DFT results

tetragonal Ru3V2O10 (space group P42/mnm) was studied in r²SCAN+rVV10, where its net moment equals 0.00 μB per atom. Within r²SCAN+U, orthorhombic bismuth chromite (space group Ima2) is found to have a net moment of 0.00 μB per atom. Measurements on BiCrO3 (C2/c) find a saturation moment per atom of 0.01 μB (in a saturating field, approximate weak net moment of antiferromagnet, below 120 K). monoclinic Sr4SiSe2 (space group P21/m) was studied in DFT (r2SCAN), where its net moment equals 0.00 μB per atom. Ta2RuAu (space group P4/nmm) was studied in DFT (r2SCAN) (remark: the magnetic order is undecided), where its net moment equals 0.04 μB per atom.